When BiPdTe (21-30) [P63/mmc, No. 194] is calculated with r²SCAN+rVV10 (remark: perhaps lowered by a distortion), the surface energy per unit area is 0.14 J m⁻². When TlAgCd2Se2S2 (110) [Fmm2, No. 42] is calculated with r²SCAN, the surface energy per unit area is 0.44 J m⁻². We ran r²SCAN+rVV10 on the (011) surface of Li3In3SiTe4Se4 [P2] and found that its surface energy per unit area is 0.49 J m⁻². When SrAl2ThO6 (101) [I4/mmm, No. 139] is calculated with r²SCAN, the surface energy per unit area is 1.58 J m⁻². When Li32ScHf15N31 (001) [Cm, No. 8] is calculated with r²SCAN, the surface energy per unit area is 0.50 J m⁻². When LiCuGa2O4 (01-13) [P-3m1, No. 164] is calculated with r²SCAN, the surface energy per unit area is 1.11 J m⁻². When Ti2RuAl (101) [Pmma, No. 51] is calculated with GGA-PBEsol, the surface energy per unit area is 2.07 J m⁻². We ran r²SCAN+rVV10 on the (100) surface of AcHfPS2 [Pnma] and found that its surface energy per unit area is 0.81 J m⁻². We ran r²SCAN on the (210) surface of B2 RhAl [Pm-3m] and found that its surface energy per unit area is 2.36 J m⁻². We ran r²SCAN on Ru3Zn2 (0001) [P-3m1, No. 164] and found that its surface energy per unit area is 0.75 J m⁻². When ordered In0.5Ga0.5N (100) [Pna21, No. 33] is calculated with r²SCAN+rVV10, the surface energy per unit area is 1.80 J m⁻². We ran r²SCAN on the (110) surface of Pd2MnIn [Fm-3m] and found that its surface energy per unit area is 1.20 J m⁻².